Computed values

1. indium oxide (In2O3) in R-3, #148, (11-20) slab, d_slab = 5.5 Å: hybrid DFT (HSE06) γ_surf 1.14 J m⁻²
2. calcium platinum aluminum germanide (CaPt2AlGe) in P4/nmm, #129: rMS-RPBEl (remark: doubtful: it includes the strain energy of another functional's geometry) ΔHf -0.94 eV/atom